Calculations on trigonal BiInRbH in P3m1, #156 with r²SCAN yield a bulk modulus K of 21 GPa. With LDA, we obtain for tetragonal MnRb$_{2}$I$_{4}$ in I4/mmm, #139 (remark: not the ground state) a bulk modulus K of 18 GPa. With PET-OMAD-S (machine-learned potential), we obtain for monoclinic La$_{4}$SbP$_{2}$Te in P2/m, #10 (with the lattice vectors of La$_{4}$SbP$_{2}$Se) a bulk modulus K of 77 GPa. Calculations on Ag7Pt in C2/m with SevenNet-0 (machine-learned potential) yield a bulk modulus K of 104 GPa. Calculations on orthorhombic Ag$_{2}$SbAsSe$_{4}$ in Imma, #74 with PET-MAD-S 1.6 (machine-learned potential) yield a bulk modulus K of 63 GPa. With GFN1-xTB (tight binding), we obtain for ZrIr7 in Fm-3m a bulk modulus K of 173 GPa. With MACE-MPA-0 (machine-learned potential), we obtain for HfZrCr4 in P-3m1 a bulk modulus K of 187 GPa. With GGA-PBEsol, we obtain for BeCu3O4 in P-43m (remark: doubtful: the cell is unstable against strain in DFT) a bulk modulus K of 171 GPa. With SevenNet-l3i5 (machine-learned potential), we obtain for tetragonal Ni$_{2}$TaCd in P4/mmm, #123 a bulk modulus K of 122 GPa. Calculations on tetragonal Ir$_{4}$VGe$_{3}$ in I4/mmm, #139 with PET-OMat-S (machine-learned potential) yield a bulk modulus K of 187 GPa. Calculations on orthorhombic Co$_{2}$TaB$_{4}$ in Immm, #71 with GGA-PBEsol yield a bulk modulus K of 317 GPa. Calculations on tetragonal IrFe$_{7}$ in I4/mmm, #139 with SevenNet-0 (machine-learned potential) yield a bulk modulus K of 217 GPa.